Calculated properties

| Crystal | Symmetry | Case | Theory | Result |
|---|---|---|---|---|
| BaAg2Sn3 | P6/mmm, no. 191 | - | PBEsol | elastic modulus C33 114.0 GPa; elastic modulus C44 13.01 GPa; Voigt-Reuss-Hill Poisson ratio ν_VRH 0.374; longitudinal wave speed cL in a polycrystal 3.183 km s⁻¹; polycrystalline shear wave velocity 1.426 km s⁻¹; Debye temperature derived from elastic moduli 161.3 K |
| Fe6BSi2 | P-62m, no. 189 | - | PBEsol | formation energy from the elements -0.41 eV atom⁻¹ |
| Fr2CuAgO4 | Amm2, no. 38 | - | r2SCAN | relative permittivity εr (electronic contribution, averaged over directions) 3.855; static refractive index n(0) averaged over directions 1.964 |
| In5As2Sb3 | Imm2 | -4.5% biaxial strain in the (001) plane | LDA | mean atomic volume 30.0 Å^3/atom |